According to RPBE//rev-vdW-DF2, hydrogen loss from adsorbed SiHCl₃ (SiHCl₃* → SiCl₃* + H*) on the Si-terminated C54-TiSi₂(111) slab carrying 3.7 preadsorbed N(CH₃)₂/nm² (slab cell with a surface area of 1.36 nm²) (remark: the barrier may be too high, as the path starts above the reactants' lowest state; the layer rearranges into a higher form than its reference, and a lower one may exist; DFT didn't follow the whole path; the reactant is unbound in this method, so this means little) has an activation barrier from the adsorbed reactant of 1.91 eV.

At the RPBE//rev-vdW-DF2 level, the reaction RuCl* → Ru* + Cl* on Al/Ru-terminated RuAl(110) shows an activation barrier from the adsorbed reactant of 0.76 eV.

At the r2SCAN+rVV10//rev-vdW-DF2 level, the reaction Cu(cyclo[CH2CH2CHCHCH2CHCHCH])(hfac)* → Cu(hfac)* + cyclo[CH2CH2CHCHCH2CHCHCH]* on Al/Cu-terminated θ-CuAl2(101) (hfac: hexafluoroacetylacetonate) (remark: the same calculation in rev-vdW-DF2 missed its lab check; a bond is so stretched that an adsorbate may be little more than its pieces) shows an activation barrier from the adsorbed reactant of 0.39 eV.

At the rev-vdW-DF2 level, the reaction NH2NH* → NH2N* + H* on Ir(100) (remark: this method missed its lab check) shows an activation barrier from the adsorbed reactant of 1.11 eV.

According to rev-vdW-DF2, CF₂C(O)CC(CF₃)O* dissociation to CF₃C(O)CC(CF)O* + F* at the (100) surface of rhodium (remark: this method missed its lab check) has an activation barrier from the adsorbed reactant of 0.52 eV.

According to rev-vdW-DF2, the reaction Al(C2H5)2Br* → Al(C2H5)2* + Br* on Al-terminated D023-ZrAl3(110) (remark: this method missed its lab check; a reactant or product has no intact minimum) has an activation barrier from the adsorbed reactant of 0.03 eV and an energy of the transition state relative to the gas-phase reactant of -1.66 eV.

At the RPBE//rev-vdW-DF2 level, the reaction Si2Cl6* → SiCl2SiCl3* + Cl* on Co/Si-terminated CoSi(100) precovered with 13.7 Si per nm² (1.17 nm² cell) (remark: the reactant is unbound in this method, so this means little) shows an activation barrier from the adsorbed reactant of 0.90 eV.

At the r2SCAN+rVV10//rev-vdW-DF2 level, the reaction AlH2(N(CH3)3)* → AlH2* + N(CH3)3* on Al-terminated Ni2Al3(10-11) (remark: the same calculation in rev-vdW-DF2 missed its lab check; only an estimate, as no saddle converged) shows an activation barrier from the adsorbed reactant of 0.87 eV.

According to optB88-vdW//rev-vdW-DF2, the reaction SiI* → I* + Si* on Si-terminated HfSi(210) (axes b < c < a) (remark: the same calculation in rev-vdW-DF2 missed its lab check) has an activation barrier from the adsorbed reactant of 0.12 eV.

At the RPBE//rev-vdW-DF2 level, the reaction HfCpCl2* → HfCpCl* + Cl* on Hf/N-terminated HfN(100) shows an activation barrier from the adsorbed reactant of 0.53 eV.

According to rev-vdW-DF2, the cleavage of AlCl₃* into AlCl₂* and Cl* on the (110) face of Al/Ni-terminated NiAl predosed with 3.0 Me-amd per square nanometre (1.64 nm² cell, Me-amd: N,N'-dimethylacetamidinate) (remark: this method missed its lab check on clean surfaces' barriers) has an activation barrier from the adsorbed reactant of 0.15 eV.

At the optB88-vdW//rev-vdW-DF2 level, the reaction Ru(cymene)(chd)* → Ru(cyclo[C(CH(CH3)2)CHCHC(CH2)CHCH])(chd)* + H* on Ru(0001) precovered with 7.5 O per nm² (1.59 nm² cell, chd: 1,3-cyclohexadiene, cymene: p-cymene) (remark: the same calculation in rev-vdW-DF2 missed its lab check on clean surfaces' barriers; includes a transfer of charge that depends on the cell, and is probably overstated) shows an activation barrier from the adsorbed reactant of 0.79 eV.

According to optB88-vdW//rev-vdW-DF2, MoOCl₃* dissociation to MoCl₃* + O* on O/Mo(110) with an initial coverage of 10.7 O atoms/nm² (slab cell with a surface area of 1.12 nm²) (remark: the same calculation in rev-vdW-DF2 missed its lab check on clean surfaces' barriers; the layer rearranges into a higher form than its reference, and a lower one may exist; an adsorbed state may be short-lived; it may split as it lands; a ligand has nearly left the adsorbed molecule; the layer has a lower arrangement that the search missed; the barrier may be far too high, as the path may not begin at the reactant's lowest pose; only an estimate, as no saddle converged) has an activation barrier from the adsorbed reactant of 1.62 eV.

According to rev-vdW-DF2, the reaction NiCp2* → Ni(Cp)* + (Cp)* on Ni/Si-terminated NiSi(111) precovered with 5.2 Cl per nm² (slab cell with a surface area of 1.54 nm²) (remark: this method missed its lab check on clean surfaces' barriers; the layer rearranges into a higher form than its reference, and a lower one may exist; the search may have missed a lower arrangement of the layer; DFT didn't follow the whole path) has an activation barrier from the adsorbed reactant of 1.50 eV.

At the rev-vdW-DF2 level, the cyclo[CH₂CH₂CH₂CH₂CH₂CH]* → cyclo[CH₂CH₂CH₂CH₂CHCH]* + H* step on tetragonal MoSi₂(110) (Mo/Si termination) (remark: this method missed its lab check; the barrier may be too low, as DFT didn't follow the whole path) shows an activation barrier from the adsorbed reactant of 0.70 eV.

At the r2SCAN+rVV10//rev-vdW-DF2 level, the reaction Co(iPr-dad)2* → Co(CH3CH(CH3)NCHCNCH(CH3)CH3)(iPr-dad)* + H* on Si-terminated CoSi2(111) precovered with 4.0 CH3 per nm² (1.49 nm² cell, iPr-dad: 1,4-diisopropyl-1,4-diazabutadiene) (remark: the same calculation in rev-vdW-DF2 missed its lab check on clean surfaces' barriers; the layer rearranges into a higher form than its reference, and a lower one may exist) shows an activation barrier from the adsorbed reactant of 0.64 eV and an energy of the transition state less that on the clean surface, both relative to the gas of 0.35 eV.

According to optB88-vdW//rev-vdW-DF2, the reaction Sc(Me-amd)3* → Sc(CH3NC(CH3)NCH2)(Me-amd)2* + H* on Al/Sc-terminated Al3Sc(111) precovered with 2.0 Me-amd per nm² (2.03 nm² cell, Me-amd: N,N'-dimethylacetamidinate) (remark: the same calculation in rev-vdW-DF2 missed its lab check on clean surfaces' barriers; the layer rearranges into a higher form than its reference, and a lower one may exist) has an activation barrier from the adsorbed reactant of 0.95 eV.

At the r2SCAN+rVV10//rev-vdW-DF2 level, CH₃CH₂I* dissociation to C₂H₅* + I* at the (111) surface of platinum (remark: the same calculation in rev-vdW-DF2 missed its lab check; further bonds break past the saddle) shows an activation barrier from the adsorbed reactant of 0.25 eV and an energy of the transition state relative to the gas-phase reactant of -1.23 eV.

At the r2SCAN+rVV10//rev-vdW-DF2 level, the reaction SiH₃N(CH₃)₂* → SiH₂N(CH₃)₂* + H* on Ni-terminated δ-Ni₂Si(100) (axes b < a < c) precovered with 5.7 CO per nm² (slab cell with a surface area of 1.05 nm²) (remark: the same calculation in rev-vdW-DF2 missed its lab check on clean surfaces' barriers; the layer rearranges into a higher form than its reference, and a lower one may exist; an adsorbed state may be short-lived; it may split as it lands) shows an activation barrier from the adsorbed reactant of 0.01 eV.

At the optB88-vdW//rev-vdW-DF2 level, the dissociation of adsorbed SiH₂I₂ into adsorbed SiH₂I and I on the Cl-covered, Si-terminated NiSi₂(111) surface (8.7 Cl nm⁻²) (slab cell with a surface area of 1.15 nm²) (remark: the same calculation in rev-vdW-DF2 missed its lab check on clean surfaces' barriers; the surface itself rearranges; the barrier may be too high, as the path starts above the reactants' lowest state; the layer rearranges into a higher form than its reference, and a lower one may exist) shows an activation barrier from the adsorbed reactant of 2.51 eV.

At the optB88-vdW//rev-vdW-DF2 level, the reaction Ti(N(CH3)2)4* → Ti(N(CH3)2)3* + N(CH3)2* on Si/Ti-terminated Ti5Si3(0001) (remark: the same calculation in rev-vdW-DF2 missed its lab check; the program warned about an electronic state) shows an activation barrier from the adsorbed reactant of 0.78 eV and an energy of the transition state relative to the gas-phase reactant of -2.60 eV.

According to optB88-vdW//rev-vdW-DF2, the dissociation of adsorbed Si₂Cl₆ into adsorbed SiCl₂SiCl₃ and Cl on the I-covered, Si-terminated TaSi₂(101̄2) surface (5.2 I nm⁻²) (slab cell with a surface area of 1.53 nm²) (remark: the same calculation in rev-vdW-DF2 missed its lab check on clean surfaces' barriers; the saddle has no imaginary mode on a rigid slab) has an activation barrier from the adsorbed reactant of 1.41 eV and an energy of the transition state relative to the gas-phase reactant of 0.64 eV.